Computed values

- Br/Mo(100) with 15.2 Br atoms nm⁻² adsorbed on the originally clean surface, surface unit cell of 0.79 nm²: r2SCAN+rVV10 (remark: a rebuilt layer, which a real surface needn't reach; from a provisional projection; r2SCAN+rVV10's magnetism here may be an artefact) average ICOHP of the Br-Mo bonds for added Br coordinated to 1 Mo -4.20 eV, mean BO(Br–Mo) by ICOBI, added Br bonded to 1 Mo 0.88